Simulation summary

| formula | space group | case | functional | remark | result |
|---|---|---|---|---|---|
| BaCuLa2 | P4mm | cell parameters taken from BaLa2Ag | WC | - | density of states within about 0.2 eV of the Fermi level 1.239 states/eV per atom; mean Fermi velocity 2.959 10⁵ m/s |
| AsTe3 | Pmmm | cell parameters taken from SbTe3 | N12 | doubtful | density of states within about 0.2 eV of the Fermi level 0.587 states/eV per atom; mean Fermi velocity 11.68 10⁵ m/s |
| Hf2InAlC | P4/mmm | - | MS2 | - | density of states within about 0.2 eV of the Fermi level 0.575 states/eV per atom |
| LiSe2Zr | P-3m1 | - | HISS | - | density of states within about 0.2 eV of the Fermi level 0.335 states/eV per atom; mean Fermi velocity 6.257 10⁵ m/s |
| Co5Cu | P-62m | - | HISS | - | density of states within about 0.2 eV of the Fermi level 0.331 states/eV per atom; spin polarisation near the Fermi level -31.53 %; largest spin moment on one atom 2.055 μB |
| HfN4VZr2 | Pmmm | - | GAM | - | density of states within about 0.2 eV of the Fermi level 0.368 states/eV per atom; spin polarisation near the Fermi level 19.75 %; largest spin moment on one atom 1.936 μB |
| InSbV6 | Pm-3 | - | WC | - | density of states within about 0.2 eV of the Fermi level 1.573 states/eV per atom |
| Pd5Rh | P4/mmm | - | DFT-PBEsol | - | density of states within about 0.2 eV of the Fermi level 2.020 states/eV per atom |
| AsCuS | P-3m1 | biaxial ε∥ = -2.4%, (10-10) plane | MS0 | - | density of states within about 0.2 eV of the Fermi level 0.231 states/eV per atom; energy relative to the unstrained cell 9.745 meV/atom; mean in-plane stress, positive in tension -2.861 GPa |
| AlGa3N3Sb | Amm2 | - | SCAN | - | density of states within about 0.2 eV of the Fermi level 0.153 states/eV per atom |
| CrFeW2 | Fm-3m | cell parameters taken from Ta2CrFe | v2-sregTM | - | density of states within about 0.2 eV of the Fermi level 0.528 states/eV per atom; spin polarisation near the Fermi level 23.29 %; largest spin moment on one atom 1.855 μB |
| Al3MoZr4 | I4/mmm | - | DFT-PBEsol | doubtful: it relaxed to a cell whose proportions differ from the given one's by over 8% | density of states within about 0.2 eV of the Fermi level 0.557 states/eV per atom; shear modulus (Hill average) 44.33 GPa; Young's modulus (Hill average) 118.6 GPa; elastic constant C11 179.6 GPa; elastic constant C12 68.19 GPa; elastic constant C13 116.6 GPa |